Simulation summary

Compound  Functional  Remark  log10(k_des/s⁻¹) at 200 °C  log10(k_des/s⁻¹) at 300 °C  log10(k_des/s⁻¹) at 400 °C
adsorbed SiH3OH on Mo(111)  detailed balance with unit sticking on rev-vdW-DF2  this method missed its lab check on binding energies  -2.7  0.7  3.0